orthorhombic Ag3PS4(010) with a D88 Ti5Si3(0001) overlayer
functional: r2SCAN+rVV10 with HSE06 band edges
remark: this method failed a lab check: a barrier's change between two metals on one substrate
n-type Schottky barrier height: 0.99 eV
p-type Schottky barrier height: 1.30 eV